DFT results

| crystal | symmetry | experimental value | method | formation energy [eV per atom] |
|---|---|---|---|---|
| Fe2CuTlO4 | R-3 | - | r2SCAN+rVV10 | -1.19 |
| Ca4Fe3TaO12 | P-1 | - | r2SCAN+U | -2.62 |
| MgHfO3 (magnesium hafnate) | R3c | - | hybrid DFT (HSE06) | -3.27 |
| IrB3S3 | R3m | - | DFT (r2SCAN) | -0.35 |
| CuBrCl5 | P-1 | - | r2SCAN+rVV10 | -0.33 |
| baddeleyite-type titanium(IV) oxide | - | TiO2 (tetragonal (γ)): formation enthalpy -944 kJ/mol (298 K) | DFT-PBE | -2.98 |
| Ni4AlSi | P-6 | - | DFT (r2SCAN) | -0.47 |
| Ac2Au2ZnSn | Pmma | - | DFT (r2SCAN) | -0.80 |
| Tb2Se2S | Immm | - | r2SCAN+rVV10 | -2.24 |
| NiLaP | P6_3/mmc | - | DFT-PBE | -1.19 |
| MnLi4O2F3 | C2/m | - | DFT (r2SCAN) | -2.77 |
| Sr2MgOsO6 | I4/m | - | DFT (r2SCAN) | -2.47 |